PBE+rVV10L predicts that a S_Mo[0] center in a sheet of MoW2S6 (vs. pure elements, 36 atoms/cell) (remark: doubtful: it includes the strain energy of another functional's geometry) has a formation enthalpy of 5.97 eV.

GGA-PBEsol gives a neutral Sc vacancy (site 3 of 3) in YSc3O6 (space group R3) (40-atom cell, from the pure elements) (remark: doubtful: it includes the strain energy of another functional's geometry) a formation enthalpy of 13.22 eV.

r²SCAN gives a neutral Nb-on-Ti antisite in Ti2NbAl9 (space group C2/m) (36-atom cell, from the pure elements) a formation enthalpy of -0.16 eV.

GGA-PBEsol gives a neutral W vacancy in W2Nb2AsP3 (space group Fmm2) (24-atom cell, from the pure elements) a formation enthalpy of 1.59 eV.